Simulation summary

ωB97M-V/C-PCM//B3LYP-D4 gives the aqueous-phase reaction of H2O2 with the zirconium silicate model cluster Zr(OH)3–OSi(OH)3 that breaks the Zr–O bond but preserves the O–O bond (plus 3 explicit H2O, etchant conc. 1 M, route beginning with attachment of the incoming group to the metal) (remark: this method missed its lab check; includes the metal's uptake of water; the metal may hold too few waters; forms with a further bridge, which can be much lower, were left out) a ΔG(separated reactants → Int3, 25 °C) with the bond unbroken and a new metal-bound group other than H₂O of -32.2 kJ mol⁻¹, a Gibbs free energy of the fourth transition state (Zr-O bond cleavage) relative to the separated reactants at 25 °C of -12.2 kJ mol⁻¹ and a Gibbs free energy of the product complex relative to the separated reactants at 25 °C of -9.6 kJ mol⁻¹. r2SCAN+rVV10 gives individual Re atom on free-standing graphene with a pore-6 defect (six atoms of one ring removed) and 6 O substitutionals on the rim sites (remark: not checked against measurements; a lower state that displaces an atom of the sheet isn't counted) a trans-sheet penetration energy barrier measured from the deepest adsorption or binding site of 2.39 eV. HSE06 on r2SCAN geometries predicts that cleavage on the (211) plane of NaCl (Fm-3m) (with a stepped cut in a cell of 7.92 × 9.69 Å) (remark: not checked against measurements) has a work of cleavage into two relaxed surfaces with the energetically most favourable structure found at the r2SCAN level of 0.754 J/m2. HSE06-D3(BJ)//r2SCAN+rVV10 predicts that the reaction O-H* + MoO2(acac)2 → O-MoO(OH)(acac)2* (MoO2(acac)2 = bis(acetylacetonato)dioxomolybdenum) on β-Si3N4(0001) with 6.0 OH and 6.0 NH per nm² (1.50 nm² cell) (remark: r2SCAN+rVV10 missed its lab check on barriers; a higher saddle may lie on the way; an unconfirmed saddle; the slab has a lower form) has a transition-state energy relative to the adsorbed state of 1.50 eV and an energy of the transition state with respect to the separated reactants of 0.03 eV. harmonic transition-state theory on RPBE//rev-vdW-DF2 gives the surface reaction CH3OH_ads → CH2OH_ads + H_ads on Mo(110) with 10.7 × 10¹⁴ cm⁻² of preadsorbed F (surface cell area 1.12 nm²) (remark: the layer rearranges into a higher form than its reference, and a lower one may exist; the layer has a lower arrangement that the search missed; the barrier may be too high, as the path starts above the reactants' lowest state; counts from the reactant's rearranged layer; the top may be too high, as its layer is in a higher form than the reactant's) a log10 of the backward rate constant in site⁻¹ s⁻¹ at 300 °C and unit coverages of 0.0. transition-state theory on r2SCAN+rVV10 gives the etch step (*Ge)(*Si)(*SiH)SiF + HF(g) → (*Ge)(*Si)SiF2 + *SiH2 (HF breaking the Si-Si dimer bond; Ge in place of one of the site's Si neighbours) on Si(100) 2×1 with both atoms of every dimer bearing one H (1.18 nm² surface cell) (remark: this method missed its lab check on barriers) a log10(rate/s⁻¹) per free site, from the gas at 1 Torr and 25 °C of -14.5, a log10(rate/s⁻¹) per free site, from the gas at 1 Torr and 250 °C of -6.9, a log10(rate/s⁻¹) per free site, from the gas at 1 Torr and 600 °C of -2.8, a log10 of the surface reaction rate constant in s⁻¹ at 25 °C, from the adsorbed state of -10.9, a log10 of the surface reaction rate constant in s⁻¹ at 250 °C, from the adsorbed state of -0.8 and a log10 of the surface reaction rate constant in s⁻¹ at 600 °C, from the adsorbed state of 4.5. PBEsol on r2SCAN geometries gives an Na atom dissolved interstitially in amorphous Al3O3N (charge +1, Fermi level at the gap centre, ⟨lowest-energy site⟩ averaged over the simulation cells) (remark: not checked against measurements; a learned potential made the glass; the glass settled further in some cells) a solution energy with respect to elemental bulk Na of -0.90 eV and an E_sol vs. isolated Na atom of -2.06 eV. DD-PBE0 on r2SCAN geometries predicts that an interstitial Na atom in organosilicate glass (SiCOH) with one methyl per three Si atoms (charge +1, Fermi level at the gap centre, ⟨lowest-energy site⟩ averaged over the simulation cells) (remark: not checked against measurements; the glass is a bond-switching model) has an E_sol vs. isolated Na atom of -2.98 eV. RPBE//rev-vdW-DF2 predicts that the decomposition of surface-bound CH3N(CH2)NH2 to surface-bound CH3N(CH)NH2 and hydrogen adatom on Co(0001) (remark: not checked against measurements) has an energy change of the surface reaction, each species adsorbed on its own of -0.02 eV. PBEsol ΔSCF on r2SCAN+rVV10 geometries predicts that a Cl atom (in Cl3Hf; bonded to Hf, and to Zr of the surface; Cl-Hf 2.52 Å, Cl-surface Zr 2.73 Å) of the adsorbed product of the step HfCl4 → HfCl3* + Cl* on pristine (-111) facet of m-ZrO2 (adsorbed at a surface density of 0.75 × 10¹⁴ per cm²) (remark: not checked against measurements; the product may have lower forms) has a Cl 2p3/2 XPS chemical shift referenced to the Cl atom bonded to Hf in the free HfCl4 molecule of -2.36 eV. r2SCAN on HSE06 geometries predicts that a C atom occupying an O lattice site (C_O) in monoclinic HfO2 (charge -1, spin 1/2, on the O site with 4 Hf at a mean 2.20 Å, about C1 symmetry, nucleus: C with 4 Hf at 2.15 to 2.27 Å, part of the defect and with the most spin) (remark: this charge is never the stable one) has a net spin within the atom's Voronoi cell of 0.683 electrons. LAK on r2SCAN geometries predicts that an O atom (bonded to 3 In; to 2 In and 1 Zn without the defect; 2.19 Å from the defect) at an O vacancy holding two H (charge +2; as one H on metal and a hydroxyl; the missing O was bonded to 3 In; nearest metals In at 2.0 Å, In at 2.1 Å, In at 2.3 Å, Zn at 3.1 Å and In at 3.2 Å) in non-crystalline InGaZnO4 (remark: such values missed their lab check; a learned potential made the glass) has a ¹⁷O C_Q of 5.10 MHz. r2SCAN-D4//ωB97X-D3(BJ) predicts that the gas-phase dissociative electron attachment e⁻ + Nb(OMe)2 → Nb(OMe)⁻ + OCH3 (remark: not checked against measurements) has a thermochemical reaction threshold ΔE(0 K) of 4.48 eV. ωB97M-V/SMD//B3LYP-D4 predicts that the splitting of the Si–O linkage of SiF3-OSi(NH2)3 (a molecular model of silicon oxynitride) by the OH⁻ anion in aqueous media (explicit solvation by 3 further H2O, 1 mol dm⁻³ etchant, by an associative mechanism) (remark: this method missed its lab check; the change with temperature is unreliable) has a largest free energy barrier at 80 °C measured from the reactants or any preceding minimum of 54.1 kJ mol⁻¹ and a decadic logarithm of the Eyring–Polanyi rate per bond in s⁻¹ at 80 °C with etchant at 1 mol dm⁻³ of 4.9. r2SCAN+rVV10//rev-vdW-DF2 predicts that the Al(C2H5)3I* fragmentation step giving Al(C2H5)2I* + C2H5* on a θ-CuAl2(001) slab terminated by Al (remark: this method puts whole depositions too far uphill) has an energy change of the surface reaction, each species adsorbed on its own of -0.51 eV. GGA-PBEsol predicts that the band of the symmetric C-H stretch of CH3 bonded to Si (9 modes per cell) on trimethylsilylated amorphous SiO2 (2.1 OSiMe3 nm⁻², 2.1 OH nm⁻²) (cell area 1.5 nm²) (remark: such values missed their lab check in r2SCAN+rVV10; one small patch, and a learned potential made the glass) has a harmonic band position averaged over modes with intensities as weights of 2950 1/cm. rev-vdW-DF2 gives solid C8H24O12Si8 (SMILES C[Si]12O[Si]3(C)O[Si]4(C)O[Si](C)(O1)O[Si]1(C)O[Si](C)(O2)O[Si](C)(O3)O[Si](C)(O4)O1) (molecular crystal, SG R-3, 1 f.u./primitive cell) (remark: this method missed its lab check on differences between like compounds; probably too high, as the crystal has no thermal expansion or disorder) a sublimation entropy ΔS_sub at 298 K and 1 bar of 209 J/(mol K). r²SCAN gives a Zn atom (bonded to 4 O at 1.97 to 2.05 Å) (the lower in coupling of 2 such) in amorphous In-Ga-Zn-O (In:Ga:Zn = 5:1:6) (quenched structure 1, no defects) (remark: such values missed their lab check; a learned potential made the glass) a ⁶⁷Zn NQCC (C_Q) of -18.3 MHz and a quadrupole asymmetry parameter η of 0.74. RPBE//rev-vdW-DF2 predicts that the reaction TiHN* → TiN* + H* on N/Ti-terminated TiN(100) has an intrinsic activation energy of the surface step, from the adsorbed reactant of 1.41 eV. HSE predicts that a threefold-coordinated N with a dangling bond (bonded to three Ga) near Si3N4/GaN interfaces on polar GaN faces (0.8 Å into the GaN from interface 2, the N face, (000-1), of GaN against Si3N4, total charge 0, reaction: N-H + H′2 → N-H′ + HH′) (remark: one path at one site in one model; an end point may not be fully relaxed; more than one step, with one saddle converged; not checked against measurements) has a backward barrier of 0.86 eV. harmonic transition-state theory on RPBE//rev-vdW-DF2 predicts that the reaction Ru(EtCp)* → Ru(cyclo[C(CHCH3)CHCHCHCH])* + H* on Ru(10-11) has a log10 of the forward rate constant in s⁻¹ at 200 °C of 5.5, a log10 of the forward rate constant in s⁻¹ at 300 °C of 6.8, a log10 of the forward rate constant in s⁻¹ at 400 °C of 7.7 and a log10 of the backward rate constant in site⁻¹ s⁻¹ at 300 °C and unit coverages of 7.4. CCSD(T)//ωB97X-D3(BJ) predicts that the gas-phase dissociation 4-NCC6H4NH2 → C7H5N2 (SMILES N#Cc1ccc([NH])cc1) + H (parent molecule: 4-aminobenzonitrile) (remark: not checked against measurements) has a ΔE_diss(0 K) of 3.97 eV. r2SCAN+rVV10 with HSE06 band edges gives interstitial Mo in In3AlAs4 (P-43m) (an ordered alloy) (remark: a lower state may be missing; a charge may not be stable; an unsure finite-size correction) a zero-phonon line energy E_ZPL for capture of an electron by the defect with charge +3 of 0.86 eV, a structural relaxation energy after a defect of charge +3 captures an electron of 0.16 eV, a mean energy of the phonons coupled to electron capture by a center of charge +3 of 27 meV, a Huang–Rhys factor (lower bound) for electron capture in the +3 charge state of 6.0, a classical barrier for nonradiative electron capture in the +3 charge state of 0.75 eV and an emission FWHM at 300 K for electron capture in charge state +3 of 0.22 eV. ωB97M-V//ωB97X-D3(BJ) predicts that gaseous tfac (name: the neutral radical of the trifluoroacetylacetonato ligand) has an EA (adiabatic) of 3.43 eV.